{"formula": "AgAuMgSr", "sg": "R3m, No. 160", "case": "Hf substitutional on Sr, on 1 of 13 sublattice sites", "xc": "HSE06", "density of states within about 0.4 eV of the Fermi level [states/eV per atom]": 0.409}
{"formula": "Al12W", "sg": "Im-3, No. 204", "case": "Cu substitutional on Al, on 1 of 48 sublattice sites", "xc": "AM05", "density of states within about 0.4 eV of the Fermi level [states/eV per atom]": 0.382}